First-principles data

1. InNiSb2 in P-4m2: SevenNet-l3i5 (machine-learned potential) (remark: without LO-TO splitting) highest phonon wavenumber at q = 0 (without LO–TO splitting) 223 cm^-1
2. KLaSiS4 in P2_1/m, +2.4% isotropic strain within the (001) plane: PBEsol volume 26 Å³ per atom
3. Y2Sc5GaN8 in P4/mmm, -2% isotropic strain within the (001) plane: PBEsol E(ε) − E(0) 12.57 meV atom⁻¹, average in-plane stress (σxx + σyy)/2 (tensile > 0) -8.934 GPa
4. TiSi in Cmmm, +3% biaxial strain in the (010) plane: r2SCAN N(E) within ~0.2 eV of EF 0.469 states/eV per atom
5. hafnium oxide (HfO2) in I4/m: r2SCAN+SOC calculated VBM–CBM gap 4.4 eV; vs observed: HfO2 (phase not stated): band gap = 5.68 eV (approximate value)
6. rock-salt magnesium oxide, +3% isotropic strain within the (111) plane: LDA static dielectric constant ε0 11; vs observed: unstrained MgO (Fm-3m): static permittivity = 9.8 (bulk)
7. Fe3CoNi in Fmm2, -2.4% biaxial strain in the (100) plane: PBEsol cell length a 2.961 Å, cell parameter along the b axis 3.834 Å, cell parameter along the c axis 19.08 Å, ρ_calc 8.745 g/cm³, mean nearest-neighbour distance 2.404 Å, minimum first-shell coordination distance d_min of Co 2.415 Å
8. Mn2PI in P3m1: rVV10 DOS at EF 0.494 states/eV per atom, mean Fermi speed 1.696 10⁵ m/s, largest on-site spin moment 3.455 Bohr magnetons
9. TiMo in Pm-3m: r2SCAN volume 16 Å³ per atom
10. Pd2Au in Immm, strained +2.25% in shear between [100] and [010]: PET-MAD-S 1.6 (machine-learned potential) softest optical mode frequency at q = 0 (negative if unstable) 102.7 cm^-1
11. WMoN2 in Imm2, -1% [100] uniaxial strain: r2SCAN cell length a 2.834 Å, cell parameter along the b axis 5.755 Å, cell parameter along the c axis 4.970 Å, ρ_calc 12.61 g/cm³, mean nearest-neighbour distance 2.164 Å, minimum first-shell coordination distance d_min of Mo 2.169 Å
12. MnCoPtNi in Pmm2: PBEsol N(E) within ~0.2 eV of EF 1.133 states/eV per atom, mean Fermi speed 2.296 10⁵ m/s, spin polarization around the Fermi energy -14.83 %, largest on-site spin moment 3.199 Bohr magnetons